First-principles data

Formula & Symmetry & Method & Result \\
\hline
Rb4Zn7As7 & Cmcm & r²SCAN+rVV10 & states at the Fermi level per eV per atom of its element (Zn 3d) 0.009; states at the Fermi level per eV per atom of its element (As 4s) 0.002; states at the Fermi level per eV per atom of its element (As 4p) 0.23 \\
TmAg₂In & Fm3̄m & r2SCAN & mean Bader charge (Tm) 1.59 e; mean Bader charge (Ag) -0.76 e; mean Bader charge (In) -0.07 e \\
NaCo₂AlF₈ & P2/m & HSE06 & sizes of the largest moments within atomic spheres (Co) 2.65 μB \\
Sr$_3$TaO$_6$ & C2/m & r2SCAN & density 5.79 g/cm³ \\